Computed values

- 4H-SiC(0001) with a monolayer of H (one on each outermost Si atom), etch step (*C)3SiH + HF(g) → (*C)3SiF + H2(g) (HF replacing H), simulation cell of 0.98 nm²: r2SCAN+rVV10 (remark: on the hexagonally stacked one of this polytype's two terraces) HOMO level of the slab before the etch step (E_vac = 0) -6.13 eV, lowest unoccupied orbital energy of the initial slab on the absolute vacuum scale -3.29 eV, change in the slab's outward dipole per simulation cell on going from the unreacted surface to the saddle point -0.03 e Å
- shorted parallel-plate capacitor made of (0001)-oriented WZ ZnO and (111)-oriented, silicon-terminated CoSi2 electrodes, 8 cation layers in the film, CoSi2 (CaF2 prototype) strained to the film's in-plane lattice, sharp-interface monodomain model: RPBE on r2SCAN+rVV10 geometries (remark: the same calculation in r2SCAN+rVV10 missed its lab check; an electrode reconstructed; carriers spilled into the film in r2SCAN+rVV10, so barriers and fields reflect a pinned band edge, not the interface; includes any change in the interface's bonding) ΔΦ_B for electrons (P away from electrode − P toward electrode) -0.85 eV
- monoclinic (P21/c) ZrO2, clamped to the polar phase's (011) plane at +1% biaxial strain, in its own lowest orientation: r2SCAN+rVV10 (remark: not checked against measurements) shortest lattice parameter of the pseudocubic cell 5.005 Å, median of the three pseudocubic lattice parameters 5.262 Å, longest edge of the pseudocubic cell 5.323 Å
- Ge dangling bond (backed by two Ge and one O) with P in place of the Ge near the interface of SiO2 on Ge(001), 0.6 Å from interface 1 on the Ge side: HISS (remark: one site in one model; not checked against measurements) passivation reaction energy (negative if exothermic) exchanging atoms with black P and Ge (Fermi level at mid-gap of Ge) -0.69 eV